Au4Cu9Ba in I4/mcm, #140 by r2SCAN -> bulk modulus 115 GPa
Ir2SrAs2 in I4/mmm, #139 by r2SCAN -> bulk modulus 99 GPa
MgIn2O4 in R3m by r2SCAN -> bulk modulus 147 GPa
Lu2PSe in P4/mmm by r2SCAN+rVV10 -> bulk modulus 99 GPa
TaCu2AgTe4 in P-42m, #111 by r2SCAN+rVV10 -> bulk modulus 32 GPa
FeOHF in R3m, #160 by r2SCAN+rVV10 -> bulk modulus 77 GPa
Ga2CN in P-4m2, #115 by r2SCAN -> bulk modulus 167 GPa
Ba2Na5Te2 in P4/nmm, #129 by r2SCAN -> bulk modulus 14 GPa
maricite FeNaPO4 by r2SCAN+U -> bulk modulus 95 GPa
W2La2O9 in P-1, #2 by r2SCAN -> bulk modulus 103 GPa
MgCu7Ge8O24 in P2/m, #10 by PBEsol -> bulk modulus 31 GPa
NiPtO3 in R3c by r2SCAN+U -> bulk modulus 223 GPa
spinel Al2MgS4 by r2SCAN -> bulk modulus 87 GPa
Ba3CaTe2S3 in P63/m by r2SCAN+rVV10 -> bulk modulus 30 GPa
FeSbP4O14 in Pna21, #33 by r2SCAN+U -> bulk modulus 63 GPa
Zn2Rh3Si in P-3m1, #164 by r2SCAN -> bulk modulus 222 GPa
Ni7CoB8 in Cmm2, #35 by r2SCAN -> bulk modulus 283 GPa
ZrHfAsTe in R3m, #160 by r2SCAN+rVV10 -> bulk modulus 110 GPa
chalcopyrite AgInSe2 in I-42d by r2SCAN+rVV10 -> bulk modulus 54 GPa; vs measured: bulk modulus = 42 GPa (chalcopyrite)
Al3ZnSc4 in R-3m, #166 by r2SCAN -> bulk modulus 82 GPa
CoO2 in Pnma, #62 by r2SCAN -> bulk modulus 157 GPa
MgHgZnP2 in I41/acd by r2SCAN -> bulk modulus 57 GPa
In9Er7O24 in R-3, #148 by LDA -> bulk modulus 171 GPa
Ti4CAs3 in P63/mmc, #194 by r2SCAN -> bulk modulus 146 GPa